Calculated properties

reaction 8 NiSi2(s) + Ni(PF3)4(g) → 9 NiSi(s) + 4 SiP(s) + 3 SiF4(g); rev-vdW-DF2 (remark: this method missed its lab check, putting depositions too far uphill); ΔE_el for the reaction -10.32 eV; reaction free energy at 200 °C with each gas at 1 bar -11.52 eV; reaction free energy at 300 °C with each gas at 1 bar -11.74 eV; reaction free energy at 400 °C with each gas at 1 bar -11.96 eV
pristine Mo(110), reaction AlMe2(OiPr) → AlMe2* + OiPr* (AlMe2(OiPr) = isopropoxodimethylaluminium), 1.12 nm² cell, gas at 10 Pa; transition-state theory on rev-vdW-DF2//r²SCAN+rVV10 (remark: this method missed its lab check on sticking probabilities; a lower path may exist; other bonds change too; the product can fall back, so it assumes a further step that takes 1 s; with estimated vibrations); log10(r_net / s⁻¹) per site at 150 °C, competing reactions neglected 0.1; log10(r_net / s⁻¹) per site at 250 °C, competing reactions neglected 0.0; log10(r_net / s⁻¹) per site at 350 °C, competing reactions neglected 0.0; log10(r_net / s⁻¹) per site at 450 °C, competing reactions neglected 0.0
gaseous IrOBr4, name: tetrabromooxoiridium; ωB97X-D3(BJ); zero-point vibrational energy 0.188 eV; harmonic wavenumber of the lowest-frequency vibration 52 cm⁻¹; highest ν_harm 1024 cm⁻¹
pair of neutral K and Cd atoms in vacuum, lowest electronic state found, spin-unrestricted; scalar-relativistic r²SCAN; ⟨S^2⟩ at 1.2 Å separation 0.76; ⟨S^2⟩ at 1.3 Å separation 0.76; ⟨S^2⟩ at 1.4 Å separation 0.76; ⟨S^2⟩ at 1.5 Å separation 0.76; ⟨S^2⟩ at 1.6 Å separation 0.76; ⟨S^2⟩ at 1.8 Å separation 0.76
fcc Cu(100) roughened by a two-layer-high mound of about one monolayer of its own atoms, 102 Å² surface cell; PBEsol + Boltzmann transport (remark: the same calculation in r2SCAN missed its lab check); diffuse scattering fraction 1 - p (0 for specular scattering) 0.749; Δρ·d per surface, thick-film limit 8.60 μΩ cm nm
Cu2O (cuprous oxide) (space group Pn-3m, No. 224), N-on-O substitution, charge -1, atom: Cu with 1 N at 1.81 Å and 1 O at 1.87 Å, 1.8 Å from the defect; r²SCAN ΔSCF (remark: such values missed their lab check, which had only other elements); ΔBE(Cu 2p) vs. defect-free bulk -0.64 eV; Cu 2p initial-state CLS vs. defect-free bulk -0.52 eV; final-state contribution to the Cu 2p core-level shift relative to the perfect crystal -0.12 eV
CuAu-I GaAlAs2, H in an interstitial position, an ordered alloy; hybrid DFT (HSE06); r_min(H–As), charge state q = +1 1.51 Å; r_min(H–Al), charge state q = -1 1.82 Å
amorphous Ga-Zn oxide (Ga:Zn = 1:5), Zn atom (bonded to 4 O; 3.24 Å from the defect) at interstitial H (charge -1; as H on metal; nearest metals Zn at 1.6 Å, Zn at 1.7 Å, Zn at 3.2 Å, Zn at 3.2 Å and Zn at 3.2 Å); LAK on r²SCAN geometries (remark: such values missed their lab check; a learned potential made the glass; usually not the lowest form at this charge); nuclear quadrupole coupling constant C_Q of ⁶⁷Zn -24.8 MHz